When interstitial H near the interface of SiO2 on the polar faces of Al0.25Ga0.75N (2.4 Å into the amorphous SiO2 from interface 1, the metal face, (0001), of Al0.25Ga0.75N against SiO2, bonded to 1 O at charge +1, bonded to 1 Al + 1 Si at charge -1, Fermi level at the VBM of Al0.25Ga0.75N, against H2 molecules) is calculated with HSE06 (remark: one site in one model; not checked against measurements), the ΔH_f (q = +1) is -2.65 eV.
We ran r²SCAN+rVV10//rev-vdW-DF2 on the CH2CCH adsorbate on the RhAl(110) slab with mixed Al–Rh termination and a pre-existing adlayer of 5.9 Al(CH3) units per nm² (cell cross-section 1.01 nm^2) (remark: the same calculation in rev-vdW-DF2 missed its lab check on clean surfaces; an adsorbed state may be short-lived) and found that its formation energy with CH4(g) and H2(g) as reference states is 5.49 eV and its ΔΔE_ads vs. clean surface (positive = weaker binding) is 1.95 eV.